Computed values

TM predicts that BiSb3S3Te3 [Imm2] (at 4 GPa) has a density of states within about 0.2 eV of the Fermi energy of 0.491 states/eV per atom.